Simulation summary

Q: What does r2SCAN+U give for NiNb₂Te₂O₁₀ (space group P1̄, triclinic)?
A: The electron band mass is 1.50 m_0.

Task: estimate the DFT-r2SCAN result for Pr₂H₄S (space group R3̄m, rhombohedral).
Answer: electron band mass 0.52 m_0

Task: estimate the r2SCAN+rVV10 result for C₁₁H₁₀Cl₂N₂ (space group Cc, monoclinic).
Answer: electron band mass 31.00 m_0

Task: estimate the r2SCAN+rVV10 result for Th(C2O4)2·2H2O (space group C2/c).
Answer: electron band mass 13.00 m_0

Task: estimate the DFT-r2SCAN result for Li12UN6 (space group R-3).
Answer: electron band mass 4.70 m_0

Q: What does r2SCAN+U give for TlMnAlF₆ (space group P312, trigonal)?
A: The electron band mass is 1.00 m_0.

Q: What does DFT-r2SCAN give for RbEuW₂O₈ (space group C2/c, monoclinic)?
A: The electron band mass is 15.00 m_0.

Q: What does DFT-r2SCAN give for PbAuAsO₄ (space group P2/c, monoclinic)?
A: The electron band mass is 0.77 m_0.